Simulation summary

InGaZnO₄ in the amorphous phase, O atom (bonded to 2 In, 1 Ga and 1 Zn; to 3 In and 1 Ga without the defect; 2.97 Å from the defect) at an O vacancy holding one H (charge +1; as H on metal; the missing O was bonded to 1 In, 2 Ga and 1 Zn; nearest metals Zn at 2.0 Å, Ga at 2.2 Å, In at 2.3 Å, Zn at 3.3 Å and Ga at 3.4 Å); r2SCAN (remark: such values missed their lab check; a learned potential made the glass; includes a lasting rearrangement of the glass); quadrupole coupling C_Q of ¹⁷O: -4.09 MHz; field-gradient asymmetry η: 0.50